r2SCAN+D3(BJ)-ATM run on Cs3IrO4 in I4/mmm, N substituting for O, 1 in 16 finished: energy of substitution = 3.2 eV
SOGGA run on V6AlSn in Pm-3, In on the Al site, 1/4 substitution (remark: doubtful: it includes the strain energy of another functional's geometry) finished: energy of substitution = 0.8 eV
PET-MAD-S 1.6 (machine-learned potential) run on Y2Pd5Cu5 in Pmmm, Sr substituting for Y (18-fold site), 1 in 4 finished: energy of substitution = 0.9 eV
MS0 run on Pb2CdS3 in P-3m1, Se on the S site (next to 3 Cd and 3 Pb), 1/27 substitution (remark: doubtful: it includes the strain energy of another functional's geometry) finished: energy of substitution = 0.1 eV
HSE06 run on Mg6Ga5N in R-3c, Si on the Ga site (10-fold site), 1/10 substitution finished: energy of substitution = 0.7 eV
HSE06 run on MgCu2SiTe4 in I-42m, Ge substituting for Si, 1 in 4 (remark: doubtful: it includes the strain energy of another functional's geometry) finished: energy of substitution = 0.1 eV
r2SCAN run on Mg3Ir2CuIn3 in P-62m, Li on the Mg site, 1/9 substitution finished: energy of substitution = 0.2 eV
PBEsol run on Cs2Li3GaO4 in Ibam, Mn on the Li site (site 2 of 2), 1/12 substitution finished: energy of substitution = 3.8 eV
PBEsol run on Fe2TiO5 in C2/c, vanadium on the Ti site, 1/4 substitution finished: energy of substitution = 2.1 eV
r2SCAN+D3(BJ) run on 2H-NbS2, Pd on the Nb site, 1/8 substitution finished: energy of substitution = 3.2 eV
r2SCAN run on Zr5TaN6 in Pm, As on the N site (next to 1 Ta and 5 Zr), 1/12 substitution finished: energy of substitution = 4.9 eV
PBEsol run on In3Al3P5As in P1, Cd substituting for In (site 2 of 3), 1 in 6 finished: energy of substitution = 1.0 eV
r2SCAN run on KTaO3 in Pm-3m, Zn substituting for Ta, 1 in 8 finished: energy of substitution = 11.9 eV
PBEsol run on ordered Cd0.5Zn0.5S0.75Te0.25 in P3m1, Bi on the Te site (next to 1 Cd and 3 Zn), 1/6 substitution finished: energy of substitution = 1.7 eV
PBEsol run on ordered PdIn0.75Al0.25 in P4/mmm, Cd on the In site (next to 1 Al, 5 In and 8 Pd), 1/12 substitution finished: energy of substitution = 0.0 eV
TM run on PbSnSeTe in R-3m, Bi substituting for Te (next to 6 Pb), 1 in 8 (remark: doubtful: it includes the strain energy of another functional's geometry) finished: energy of substitution = 1.3 eV
r2SCAN+D3(BJ)+SOC run on ordered ZnS0.75Se0.25 in P63mc, As on the Se site, 1/6 substitution (remark: doubtful: it includes the strain energy of another functional's geometry) finished: energy of substitution = 2.1 eV
WC run on Sr2Pt3AgAl4 in P-4m2, La on the Sr site, 1/8 substitution (remark: doubtful: it includes the strain energy of another functional's geometry) finished: energy of substitution = -0.3 eV
HSE06 run on CaLaPt4In2 in P-6m2, Pd on the Pt site (next to 3 Ca, 3 In, 1 La and 4 Pt), 1/16 substitution finished: energy of substitution = 0.0 eV
r2SCAN-L run on Sr3InRhO6 in R-3c, Sn substituting for Rh, 1 in 4 (remark: doubtful: it includes the strain energy of another functional's geometry) finished: energy of substitution = 0.3 eV
HSE06 run on ZnIn2 in Fm-3m, Tl on the In site, 1/16 substitution (remark: doubtful: it includes the strain energy of another functional's geometry) finished: energy of substitution = 0.2 eV
SevenNet-l3i5 (machine-learned potential) run on Cr2AlC MAX phase in P63/mmc, Ta on the Cr site, 1/16 substitution finished: energy of substitution = 0.1 eV
r2SCAN run on Sn3Ge4 in P-1, Si substituting for Sn (site 3 of 3), 1 in 12 finished: energy of substitution = 0.2 eV
PBEsol run on TiRuSi in Pnma, As on the Si site, 1/8 substitution finished: energy of substitution = 0.2 eV